Simulation summary

PBEsol predicts that ZnTe (F-43m) (+1.6% uniaxial strain along [111]) has a strain-induced change in total energy of 1.651 meV/atom and an applied uniaxial stress (σ > 0 for tension) of 1.264 GPa.

PET-OMat-S+D3(BJ) (machine-learned potential) gives chalcopyrite zinc germanium phosphide (-1% biaxial strain in the (001) plane) a strain-induced change in total energy of 1.620 meV/atom and a half-trace of the in-plane stress tensor (compression negative) of -1.342 GPa.

PET-OMat-S (machine-learned potential) gives wurtzite cadmium selenide (+2% biaxial strain in the (10-10) plane, other dimensions held) a strain-induced change in total energy of 7.104 meV/atom and a half-trace of the in-plane stress tensor (compression negative) of 1.802 GPa.

r²SCAN+SOC gives ordered GeS0.2Se0.2Te0.6 (Cm) (+1% biaxial strain in the (001) plane) a strain-induced change in total energy of 0.828 meV/atom and a half-trace of the in-plane stress tensor (compression negative) of 0.497 GPa.

PBEsol predicts that ordered In0.25Ga0.25Al0.5N (I-4) (+3% biaxial strain in the (001) plane) has a strain-induced change in total energy of 13.59 meV/atom and a half-trace of the in-plane stress tensor (compression negative) of 6.089 GPa.

Stillinger-Weber (force field) gives ordered Hg0.25Zn0.75S0.25Te0.75 (P3m1) (+2.4% biaxial strain in the (10-10) plane, other dimensions held) a strain-induced change in total energy of 12.82 meV/atom and a half-trace of the in-plane stress tensor (compression negative) of 3.004 GPa.

Stillinger-Weber (force field) gives wurtzite cadmium sulphide (P6_3mc) (+1% uniaxial strain along [0001]) a strain-induced change in total energy of 0.851 meV/atom and an applied uniaxial stress (σ > 0 for tension) of 1.102 GPa.

PBEsol gives barium bismuth niobium oxide (Ba2BiNbO6) (C2/m) (+0.8% uniaxial strain along [001]) a strain-induced change in total energy of 0.502 meV/atom and an applied uniaxial stress (σ > 0 for tension) of 1.289 GPa.